DFT results

At the DFT (LDA) level, Zn-substituted rocksalt MgO (4 Zn_Mg per 16-f.u. cell) (one quasi-random cell, stress-free, space group Fmm2, pseudocubic axes a ≤ b ≤ c, single domain at 0 K and fixed strain) (remark: the same calculation in r2SCAN+rVV10 missed its lab check; r2SCAN+rVV10 misses the rise in permittivity seen in real (Be,Mg)O films) shows a mean zero-frequency dielectric permittivity ε(0) of 11.9, a static κ along the a axis of 11.8, a b-axis static dielectric constant of 11.8 and a static permittivity parallel to the c axis of 11.9.

At the optB88-vdW//rev-vdW-DF2 level, the reaction Ni(EtCp)* + H* → Ni* + EtCpH* on Al-terminated NiAl(100) (EtCpH: 1-ethylcyclopentadiene) (remark: the same calculation in rev-vdW-DF2 missed its lab check; the saddle is only one stage's, and another may be higher; DFT didn't follow the whole path; the saddle is mainly another motion than the bond's breaking) shows an activation barrier with respect to the separately adsorbed reactants of 1.76 eV.

According to r2SCAN+rVV10, the band of the Si-O stretch of OH bonded to Si (mixed with the motion of the slab's own bonds; bend of OH bonded to Si; 5 modes per cell) at the reacting site before the step O-H* + HfCl4 → O-HfCl3* + HCl on amorphous SiO2 with a surface OH density of 4.1 nm⁻² (1.5 nm² surface cell) (remark: one small patch, and a learned potential made the glass) has an average length of the stretching bonds of 1.619 Å, a Cartesian spring constant between the bonded atoms along the internuclear axis of 28.2 eV/Å² and a relative contribution of the named vibration to the band of 61 %.

At the DFT-r2SCAN level, Be on In's site next to a vacancy of P in zinc-blende InP (F-43m) (charge +2, C3v symmetry, local vibrational mode: the 4th highest of 4 found about its light atoms, 2-fold degenerate, in a phonon gap) (remark: its lab check passed, but had no case like this; the defect has a further local mode, which wasn't calculated; further local modes may be missing) shows a harmonic wavenumber of 230 cm^-1.

At the LAK on r2SCAN geometries level, an In atom (neighbours O at 2.03, 2.05, 2.07 and 2.07 Å; nearest metal Ga at 3.15 Å; 4.77 Å from the defect) at an O vacancy (charge +1; the missing O was bonded to 3 Ga; nearest metals Ga at 1.8 Å, Ga at 2.1 Å, Ga at 3.0 Å, Zn at 3.1 Å and Ga at 3.5 Å) in amorphous In-Ga-Zn-O (In:Ga:Zn = 1:4:1) (remark: a learned potential made the glass; this form is never the stable one in HSE06) shows a local s spin magnetization inside the PAW sphere of 0.006 electrons, a p-orbital spin population in the atom's PAW sphere of 0.003 electrons and a d component of the site-projected spin magnetisation (PAW sphere) of 0.000 electrons.

At the DFT-r2SCAN level, an O vacancy with added H near the interface of SiO2 on the polar faces of 4H-SiC (2.6 Å into a-SiO2 from interface 1, SiO2/4H-SiC(0001) (Si face)) (remark: one site in one model; the carrier is trapped on other atoms nearby; the passivant doesn't stay bonded at the defect; not checked against measurements) shows a hydrogen binding energy (positive when bound, relative to the free atom) for a charge-conserving reaction at q = +1 of 3.48 eV.

At the HSE06 at r2SCAN's lattice level, W on In's site next to interstitial O in bixbyite In2O3 (Ia-3) (charge +1, C1 symmetry) shows an O-W bond distance at the defect site of 1.810 Å.

According to ωB97M-V/SMD//B3LYP-D4, aqueous Si–N hydrolysis (cluster: SiF3-NHBH2, model for: SiBN, reagent: H2O, assisting species: H3PO4) (with 3 extra explicit water molecules and 1 M etchant, via an associative route) (remark: this method missed its lab check) has a Gibbs free energy of the reactant complex relative to the separated reactants at 25 °C of 24.4 kJ mol⁻¹, a ΔG(INT1, adduct) at 25 °C relative to separated reactants of 19.2 kJ mol⁻¹, a Gibbs free energy change from the isolated reactants to the second transition state (hydrogen transfer) at 25 °C of 22.2 kJ mol⁻¹, a G(INT2, adduct) − G(separated reactants) at 25 °C of 14.5 kJ mol⁻¹, a Gibbs energy ΔG of transition state 3 (hydrogen transfer step) with respect to infinitely separated reactants at 25 °C of 68.4 kJ mol⁻¹ and a relative Gibbs energy of intermediate 3 (adduct, 25 °C, separated reactants = 0) of 26.4 kJ mol⁻¹.

At the rev-vdW-DF2 level, the elementary step SiHI* → SiI* + H* at the Si/Ti-terminated (0001) surface of Ti5Si3 (remark: not checked against measurements; the program warned about an electronic state) shows a reaction energy relative to isolated adsorbed species, without coadsorbate interactions of -0.58 eV.

At the DFT-PBEsol level, the band of the antisymmetric N-H stretch of weakly hydrogen-bonded NH2 bonded to Hf and Si (one mode per cell) at the reacting site before the step N-H* + N-HfCl3* → (N)2HfCl2* + HCl (earlier: HfCl4 binds at N-H and loses Cl as HCl) on β-Si3N4(0001) with 6.0 NH2 and 6.0 NH per nm² (1.5 nm² cell) (remark: not checked against measurements) shows an infrared band strength per cell for out-of-plane polarisation of 13 km/mol.

At the optB88-vdW//rev-vdW-DF2 level, the reaction MoCl5* → MoCl4* + Cl* on Si-terminated Mo3Si(110) precovered with 8.9 Si per nm² (1.35 nm² cell) (remark: the same calculation in rev-vdW-DF2 missed its lab check on clean surfaces' barriers; it may split as it lands; further bonds break past the saddle) shows a transition-state energy relative to the adsorbed reactant of 0.37 eV.

According to rev-vdW-DF2//r2SCAN+rVV10, the reaction Sc(NMe2)2* + F* + HNMe2(g) → Sc(NMe2)3* + HF(g) at a top Sc atom (originally bonded to 5 F) on ScF3(100) at its fivefold site (1.62 nm² cell) (remark: not checked against measurements; a state may be metastable; includes a rearrangement of the surface) has a reaction energy of ligand uptake of 1.48 eV.

At the PBEsol ΔSCF on r2SCAN geometries level, a Ti atom (bonded to 5 N at 1.99 to 2.17 Å and 1 Cl at 2.69 Å; bonded to the added Cl; in the electrode's outer plane against the amorphous HfO2) at Cl on O's site (2.4 Å into the amorphous HfO2 from the electrode's outer plane) in a stack of pair of (001) TiN electrodes separated by amorphous HfO2 and amorphous SiO2 (stack enriched in O by 1.7 atoms/nm²) (remark: atoms' shifts narrowly missed their lab check; one small model of the interface; the stack has a lower, rebuilt form; includes a wider rearrangement of the stack) shows a Ti 2p3/2 XPS peak position in binding energy (EF = 0, calibrated to one measured peak) of 455.56 eV, a shift in the titanium 2p binding energy from its average in the interior of the electrode in the structure without the defect of -0.01 eV, an initial-state term of the Ti 2p XPS chemical shift, measured from the mean peak position within the electrode of the model without the defect of 0.02 eV and a Ti 2p final-state shift vs. the mean peak position in the electrode interior in the absence of the defect of -0.03 eV.

According to TASK on r2SCAN+rVV10 geometries, 2H-MoSe2 (space group P63/mmc) with V replacing 4.17% of the Mo atoms (6.7×10²⁰ cm⁻³) (layered bulk crystal, periodic neutral dopants, pristine r2SCAN+rVV10 cell, no SOC) (remark: the same calculation in HSE06 missed its lab check; the sampled k-points may miss some valleys) has an optical effective mass of the undoped host with the same number of holes in a jellium background of 0.951 m_e and an unscreened free-carrier plasma energy of the dopant-free host under p-type jellium doping to the same carrier concentration of 0.988 eV.

At the harmonic transition-state theory on optB88-vdW//rev-vdW-DF2 level, BH3* → BH2* + H* on acac-precovered Rh(111) (1.9 acac/nm²) (1.57 nm² cell, acac: acetylacetonate) (remark: the same calculation in rev-vdW-DF2 missed its lab check on clean surfaces' barriers) shows a log10(kf/s⁻¹) at 200 °C of 12.7, a log10(kf/s⁻¹) at 300 °C of 12.9, a log10(kf/s⁻¹) at 400 °C of 13.0 and a common logarithm of the rate constant of the back reaction in s⁻¹ per site, at 300 °C and unit coverages of 11.7.

At the DD-PBE0 on HSE06 geometries level, Pt on the Mg site in MgO (Fm-3m, cubic) (charge +1, spin 1/2, about D4h symmetry, nucleus: Mg with 6 O at 2.02 to 2.11 Å, 4.28 Å from the atom with the most spin, mean of 2 alike) (remark: the isotropic part lacks core polarization) shows an isotropic HFCC of magnesium-25 of -5.04 MHz and a ²⁵Mg axial hyperfine parameter b (A∥ = a + 2b) of -0.60 MHz.

According to optB88-vdW//rev-vdW-DF2, PF3 adsorbed on the mixed aluminum/rhodium-terminated (110) face of RhAl already covered with 5.9 Al(CH3) species per square nanometer (supercell area of 1.01 nm²) (remark: the same calculation in rev-vdW-DF2 missed its lab check on clean surfaces; the layer rearranges into a higher form than its reference, and a lower one may exist) has a binding energy to the surface (negative if bound) of -0.88 eV and a change in adsorbate binding energy from the clean surface (positive = weakened, negative = strengthened) of 0.82 eV.

According to r2SCAN on r2SCAN+rVV10 geometries, one H2 molecule in amorphous SnO2 (at one cell's lowest site, centred 2.42 Å from the nearest atom of the undisturbed glass, closest contact H to O 2.08 Å) (remark: not checked against measurements; a learned potential made the glass; for the intact gas, which may also react with the glass) has an E_sol (vs. free gas, < 0 if bound) of 0.22 eV.

At the RPBE at r2SCAN's lattice level, a pair made of an interstitial H atom and an interstitial H atom in zinc-blende ZnSe (F-43m, cubic) (charge 0, D2d symmetry, local vibrational mode: the highest of 3, mainly a stretch of H-H) shows a harmonic wavenumber for a supercell of 64 lattice sites with single-k-point sampling of 4168 cm^-1.

According to PBEsol ΔSCF on r2SCAN+rVV10 geometries, a surface Ga atom (bonded to 3 As, and to S of the adsorbate; 0.6 Å below the adsorbate-free surface's top heavy atom) beside intact adsorbed EtSH on pristine In0.5Ga0.5As (110) facet (0.69 nm⁻² coverage) (remark: its lab check passed, but had no case like this; the alloy is an ordered stand-in) has a Ga 2p3/2 chemical shift referenced to the substrate's own Ga 2p3/2 line of 0.06 eV.

At the r2SCAN+rVV10 level, supported Bi_4 on the bare CoSi2(111) surface terminated by the Si-Co-Si trilayer (most stable structure located, not reacted with the substrate) (remark: this method missed its lab check; a larger cell may hold a lower, longer shape) shows an average adatom–adatom binding energy per atom of the cluster, isolated-adatom reference (positive = attractive) of -0.33 eV, an E_(N−1) + E1 − EN (adsorbed clusters and isolated adatom) of -0.60 eV, an Eb = (E_slab + n E_atom − E_cluster/slab)/n of 3.47 eV and an energy cost of dividing into two surface-bound clusters with 2 and 2 atoms of 0.06 eV.

According to r2SCAN+rVV10, the band of the Zn-C stretch of CH2 bonded to C and Zn (one mode per cell) at the reacting site before the step ZnEt* → Zn* + Et* (earlier: ZnEt2 dissociates at its bond to Et) on pristine Ir(111) (1.0 nm² surface cell) (remark: such values missed their lab check in r2SCAN+rVV10; noisy force constants) has a harmonic wavenumber of 524 cm^-1 and a harmonic frequency with H replaced by D of 480 cm^-1.

At the HISS level, O interstitial in amorphous In-Ga-Zn-O (In:Ga:Zn = 2:1:1) (site hosting a peroxo group at defect charge 0, one O having Ga and In neighbors at 2.01 and 2.18 Å respectively, its partner three In at 2.20, 2.21 and 2.60 Å) (remark: a learned potential made the glass; not checked against measurements, and a related check on crystals missed; one site in one model; includes a lasting rearrangement of the glass) shows an E_CBM - E(0/2−) of 1.34 eV and an E(0/2−) - E_VBM of 2.04 eV.

According to r2SCAN+rVV10 with PBEsol's Born charges and ε∞, a rutile TiO2 supercell (24 formula units) containing 1 oxygen vacancy and 2 Sc substituting for Ti (lowest-energy arrangement identified, unstressed, P1, a ≤ b in the ideal rutile setting, single-domain constant-strain response at 0 K) (remark: this method missed its lab check; the cell is polar, so this may be a frozen ferroelectric's response; undoped rutile TiO2 comes out much too soft) has a smallest principal value of the zero-frequency dielectric tensor of 119, a second-largest eigenvalue of the total (electronic + ionic) dielectric tensor of 226 and a largest principal zero-frequency dielectric constant of 354.